Computed values

| formula | space group | theory | result |
|---|---|---|---|
| huntite-type YGa3(BO3)4 | - | NEVPT2 | Cr³⁺ ⁴T2 band energy 2.124 eV; E(⁴T_1(F)) of Cr³⁺ 3.15 eV |
| Na2Ba6Si4O15 | P21/c | r²SCAN | formation enthalpy -3.1 eV per atom |